Computed values

Nb4MoGe3 (space group I4/mcm) by DFT-PBEsol => bulk modulus K 205 GPa
(001) MoInO4 surface (space group P21/c), 7.3 Å film by DFT-HSE06 => calculated lowest direct bandgap 2.353 eV, largest single-site spin moment (m_max) 0.000 Bohr magnetons
Ta2WAl (space group P4/mmm) by DFT-HSE06 => DOS within ~0.4 eV of EF 0.414 states/eV per atom, arithmetic mean of the Voigt and Reuss shear moduli 100.5 GPa, modulus of elasticity (Hill average) 260.2 GPa, C11 299.2 GPa, C12 178.6 GPa, C13 147.3 GPa
(001) TaNb2Ge6 surface (space group C222), 6.7 Å film by DFT-PBEsol => WF 4.23 eV
CaAl2B2O7 (space group R-3c) by DFT-r2SCAN => calculated Eg 5.44 eV
Mg3CdO4 (space group Pmn21), Ca substituting for Mg (site 2 of 2), 1 in 12 by DFT-r2SCAN => lattice constant a 6.784 angstrom, lattice parameter b 5.848 angstrom, c-axis length 5.286 angstrom, average nearest-neighbor distance at the 4-coordinate dopant site 2.213 angstrom, change in average atomic volume 2.374 %
Li2ZnSiSe2Te2 (space group C2) by SOGGA => E_f -0.59 eV atom⁻¹
Sr3Bi2 (space group P-3m1), (11-20) surface, 14.1 Å film by r2SCAN+SOC => ionization potential 3.22 eV
Zr3Ni4As2Sb2 (space group I-42m) by DFT-PBEsol => E_f -0.70 eV atom⁻¹
Nb2RhAl3 (space group P63/mmc), neutral Rh vacancy, 36-atom cell by DFT-r2SCAN => DOS within ~0.4 eV of EF 0.590 states/eV per atom
NbWV2S8 (space group Pmm2) by vdW-DF-cx => DOS within ~0.4 eV of EF 0.530 states/eV per atom, spin polarization P close to the Fermi level -7.12 %, largest single-site spin moment (m_max) 1.019 Bohr magnetons
(100) Sr2PtI surface (space group P21/m), 12.3 Å film by DFT-HSE06 => WF 2.19 eV
Co3Ni (space group P63/mmc), neutral Vac_Ni, 24-atom cell by DFT-HSE06 (remark: doubtful: the cells may be in different spin or electronic states, so their differences needn't come from the stated change) => DOS within ~0.4 eV of EF 0.307 states/eV per atom, spin polarization P close to the Fermi level -36.97 %, net spin magnetic moment per cell 38.49 Bohr magnetons, largest single-site spin moment (m_max) 2.125 Bohr magnetons
(10-10) Y3PtPd2In3 surface (space group P-62m), 6.6 Å film by DFT-HSE06 (remark: doubtful) => DOS within ~0.2 eV of EF 0.477 states/eV per atom
TiV4Cr (space group C2/m) by r2SCAN+rVV10 => calculated Eg 0.00 eV
(11-20) Zn4S3Te surface (space group R3m), 5.9 Å film by r2SCAN+D3(BJ)-ATM => ionization potential 5.87 eV
argyrodite Li6PO5Br, neutral Vac_Br, 52-atom cell by DFT-PBEsol => net spin magnetic moment per cell 1 Bohr magnetons, largest single-site spin moment (m_max) 0.007 Bohr magnetons
(100) KAgSe surface (space group P4/nmm), 4.4 Å film by DFT-HSE06 => mean NN distance 2.800 angstrom, slab thickness between the outermost nuclei 2.909 angstrom, shortest interatomic distance 2.639 angstrom
Ti8GaC4 (space group I4/m), Zr_Ti (site 2 of 2), 4.17% Zr by DFT (LDA) => DOS within ~0.4 eV of EF 0.630 states/eV per atom
NaSrRu2O6 (space group Pmc21), neutral Sr-on-Na antisite, 40-atom cell by DFT-r2SCAN => DOS within ~0.4 eV of EF 0.209 states/eV per atom, net spin magnetic moment per cell 19 Bohr magnetons, largest single-site spin moment (m_max) 1.407 Bohr magnetons
(11-20) CoPdGe2Si2 surface (space group R3m), 5.9 Å film by DFT-PBEsol => surface energy 1.26 J/m^2
Pd6Cu2Ge (space group P-62m) by vdW-DF2 => DOS within ~0.4 eV of EF 0.561 states/eV per atom
HfTi2MoN4 (space group P2/m) by SOGGA => E_f -1.55 eV atom⁻¹
Mg2InBi (space group P4/mmm), Sb substituting for Bi, 1 in 8 by r2SCAN+SOC => DOS within ~0.4 eV of EF 0.356 states/eV per atom